Li$_4$H$_3$F [P3m1] by hybrid DFT (HSE06) => net magnetic moment 0.00 μB per atom
KH$_4$ClF$_4$ [P4/nbm] by hybrid DFT (HSE06) => calculated band gap 7.57 eV